First-principles data

With r2SCAN, we obtain for monoclinic KNaBe2F6 in P2_1, No. 4 a density of 2.27 g/cm3 and a cohesive energy of 4.82 eV atom⁻¹. Calculations on monoclinic La2MgMnO6 in P2_1/c, No. 14 with PBE yield a density of 6.28 g/cm3, an E_compound − E_competing phases of -64 meV per atom and a cohesive energy of 6.12 eV atom⁻¹. With r2SCAN+rVV10, we obtain for trigonal Ta2Be10C7 in P-3m1, No. 164 a density of 6.09 g/cm3, an E_compound − E_competing phases of 14 meV per atom, a cohesive energy of 6.14 eV atom⁻¹ and a N(EF) of 0.08 per eV per atom. With r2SCAN, we obtain for monoclinic Ni2ZnB in P2_1/m, No. 11 a density of 8.08 g/cm3, an E_compound − E_competing phases of 9 meV per atom, a cohesive energy of 4.52 eV atom⁻¹ and a N(EF) of 0.28 per eV per atom. Calculations on cubic RaCl2 in Fm-3m, No. 225 with r2SCAN+rVV10 yield a density of 4.72 g/cm3 and a cohesive energy of 4.39 eV atom⁻¹. In the lab, RaCl2 (Pnma) shows a density of 4.91 g/cm³. Calculations on rhombohedral ThPt5Ga in R-3m, No. 166 with r2SCAN yield a density of 16.99 g/cm3, an E_compound − E_competing phases of 64 meV per atom, a cohesive energy of 6.16 eV atom⁻¹ and a N(EF) of 0.52 per eV per atom. With r2SCAN, we obtain for tetragonal VF2 in I4_1/amd, No. 141 a density of 3.25 g/cm3, an E_compound − E_competing phases of 118 meV per atom and a cohesive energy of 5.07 eV atom⁻¹. In the lab, VF2 (P42/mnm) shows a density of 3.96 g/cm³ (293 K). With r2SCAN+U, we obtain for monoclinic TlFe(PO4)2 in C2/m, No. 12 a density of 5.19 g/cm3 and an E_compound − E_competing phases of -9 meV per atom.